Calculated properties

* CsY30N30 (Fmmm): PBEsol, for its lowest face surface energy 0.10 J/m², work function 1.44 eV
* Na2Sr3LaCuZn4Si5 (R3m): r²SCAN+rVV10, for its lowest face surface energy 0.25 J/m², work function 1.74 eV
* NaVO3 (sodium vanadium oxide) (Pbcn): r²SCAN, for its lowest face surface energy 0.35 J/m², ionisation energy of the face 7.29 eV
* Cu4Sn2I (copper tin iodide) (R-3m): r²SCAN+rVV10, for its lowest face surface energy 0.35 J/m², work function 5.33 eV